DFT results

With HSE, we obtain for CB electrons in chekhovichite (Bi2Te2O5(TeO3)2) a largest ratio of power factor to scattering time at 300 K of 7.2 ×10¹⁰ W/(m K² s), a largest ratio of power factor to scattering time at 600 K of 12 ×10¹⁰ W/(m K² s) and a largest ratio of power factor to scattering time at 900 K of 16 ×10¹⁰ W/(m K² s).